{"compound": "monoclinic Bi6TiV2O16", "space_group": "C2", "method": "r2SCAN", "remark": "signs depend on the cell's orientation", "r41 Pockels coefficient [pm/V]": 1.45, "r52 Pockels coefficient [pm/V]": -0.34}
{"compound": "LiC5H3O2N4·2H2O", "space_group": "P1", "method": "r2SCAN and r2SCAN+rVV10", "remark": "signs depend on the cell's orientation", "r33 Pockels coefficient [pm/V]": 0.61, "r53 Pockels coefficient [pm/V]": -0.53, "r12 Pockels coefficient [pm/V]": -0.52, "r63 Pockels coefficient [pm/V]": 0.49, "r51 Pockels coefficient [pm/V]": -0.48, "r61 Pockels coefficient [pm/V]": 0.37}
{"compound": "tetragonal AgZnAsO4", "space_group": "I-4", "method": "r2SCAN", "remark": "signs depend on the cell's orientation", "r63 Pockels coefficient [pm/V]": 1.77, "r13 Pockels coefficient [pm/V]": 0.44, "r51 Pockels coefficient [pm/V]": -0.25, "r41 Pockels coefficient [pm/V]": -0.23}
{"compound": "FeAsP", "space_group": "Pmn21", "method": "r2SCAN", "remark": "signs depend on the cell's orientation", "r23 Pockels coefficient [pm/V]": -0.86, "r33 Pockels coefficient [pm/V]": -0.64, "r13 Pockels coefficient [pm/V]": -0.62, "r42 Pockels coefficient [pm/V]": -0.45, "r51 Pockels coefficient [pm/V]": -0.21}